First-principles data

Within PBE, ZrO2 in P42/nmc (under biaxial strain of +1% in the (001) plane) is found to have an energy relative to the unstrained cell of 3.417 meV/atom and a mean in-plane stress, positive in tension of 5.081 GPa.
Within LDA, B2NP in P3m1 (+1% uniaxial strain along [1-100]) is found to have an energy relative to the unstrained cell of 1.212 meV/atom and a uniaxial stress, positive in tension of 4.439 GPa.